Q: What does r2SCAN+rVV10 give for the reaction O-SiH(NMe2)2* + O3 → O-SiH(NMe2)(NMeCH2-OOOH)* (oxidant's insertion; following O-H* + SiH(NMe2)3 → O-SiH(NMe2)2* + HNMe2; the grafted Si is bonded to one O of the surface) on α-cristobalite SiO2(101) with 4.9 single silanols per nm² (1.63 nm² cell) (remark: the saddle covers only a later part of the step; the saddle may be that of another motion)?
A: The transition-state interatomic distance of the C–O bond made in the reaction is 3.12 Å, the transition-state interatomic distance of the H–O bond made in the reaction is 0.97 Å, the d(C–H) at the TS (bond cleaved) is 3.52 Å and the lower bound on the size of the imaginary frequency along the reaction coordinate at the TS is 42 cm^-1.

Q: What does LAK on r2SCAN geometries give for Ce-substituted β-Ga2O3 (C2/m, Ce on Ga sites, Ce/(Ce+Ga) = 4.17 at.%, 1.6×10²¹ cm⁻³) (periodic supercell, dopant charge state q = 0, site next to 6 O, undoped r2SCAN cell parameters, site point group m, SOC not included) (remark: the same calculation in HSE06 missed its lab check; dopant states pin the Fermi level, so the carrier count is an estimate)?
A: The optical (conductivity) effective mass of electrons in the a direction (undoped host, RBA, same carrier density) is 0.325 m0, the optical mass for E ∥ b in the rigid-band model of the undoped crystal at matched electron density is 0.324 m0 and the electron optical effective mass perpendicular to both a and b from the rigid bands of the pristine host at equal carrier density is 0.313 m0.

Task: estimate the r2SCAN on HSE06 geometries result for Fe on Ga's site next to a vacancy of Ga in wurtzite GaN in P63mc (charge -2, spin 3, about C1 symmetry, nucleus: Ga with 4 N at 1.90 to 1.96 Å, 3.17 Å from the atom with the most spin) (remark: the isotropic part lacks core polarization; in a test radical the isotropic part was over 25% off the all-electron value).
Answer: ⁶⁹Ga isotropic hyperfine coupling -8.91 MHz and ⁶⁹Ga anisotropic hyperfine parameter b (A∥ = a + 2b) 1.12 MHz

Q: What does DFT-r2SCAN give for m-HfO2 (P21/c) (epitaxially strained to the (001) plane of the polar phase at -1% biaxial strain, in its own lowest-energy orientation) (remark: not checked against measurements)?
A: The average clamped static dielectric constant is 17.2, the clamped static out-of-plane κ for the long axis along the film normal and the 2-fold axis in the film plane is 14.7, the average ion-clamped dielectric constant ε∞ is 4.58, the lowest principal low-frequency permittivity at constant strain, electronic plus ionic is 14.2, the middle principal static relative permittivity at fixed strain is 18.3 and the highest principal static k value at fixed strain is 19.0.